r2SCAN on HSE06 geometries predicts that the complex formed by Al substituting for Ga and a Ga vacancy in wurtzite GaN (space group P63mc) (charge 0, spin 3/2, about Cs symmetry, nucleus: Ga with 4 N at 1.92 to 1.96 Å, 1.92 Å from the atom with the most spin, mean of 2 alike, the lower in isotropic coupling's size of 2 such) (remark: the isotropic part lacks core polarization; in a test radical the isotropic part was over 25% off the all-electron value) has an A_iso(⁶⁹Ga) of -31.6 MHz and a Ga-69 dipolar hyperfine constant A_dip (A∥ = A_iso + 2A_dip) of -0.34 MHz.